First-principles data

When a near-interface Au–H complex (Au on the Si site) in SiO$_2$/Si(001) (3.6 Å from interface 1 on the Si side) is calculated with r2SCAN (remark: one site in one model; not checked against measurements), the E$_{bind}$ (E$_F$ at Si VBM, relative to interstitial H at 7.1 Å depth in Si, positive = bound) is 1.20 eV, the E$_b$ (relative to H_i at 7.1 Å depth in Si, E$_F$ = E$_V$ + E$_g$/2 of Si, positive if bound) is 1.50 eV and the binding energy relative to interstitial H at a depth of 7.1 Å in the Si (positive if bound) with the Fermi level at the Si conduction band minimum is 1.26 eV.